Compound  Space group  System  Method  Result
LaNi2Pt3  Cmmm  -  DFT (r2SCAN)  density of electronic states g(E) within roughly 0.4 eV on either side of the Fermi level 0.748 states/eV per atom; spin polarization around the Fermi energy -34.43 %; largest atomic spin magnetic moment 0.667 Bohr magnetons
Si4C3Ge  Amm2  neutral Ge-on-C antisite (site 2 of 2), 32-atom cell  DFT (r2SCAN)  density of electronic states g(E) within roughly 0.4 eV on either side of the Fermi level 0.113 states/eV per atom
InAgAu  F$\bar{4}$3m, #216  Mg$_\text{In}$, substituted fraction x = 1/8  DFT (PBEsol)  energy of substitution -0.25 eV
CaNa$_{2}$OF$_{2}$  P4/mmm, #123  neutral v$_\text{Ca}$, 24 atoms/cell  DFT (PBEsol)  largest atomic spin magnetic moment 0.317 Bohr magnetons